DFT results

amorphous Al47Lu24Hf17Sc12 oxide was studied in r²SCAN+rVV10 (remark: a learned potential made the glass), where its mass density ρ_m equals 6.247 g/cc, its E equals 142.662 GPa, its average cation CN equals 5.498, its mean bond length ⟨d⟩ equals 2.038 Å and its formation energy E_f equals -3.524 eV/atom.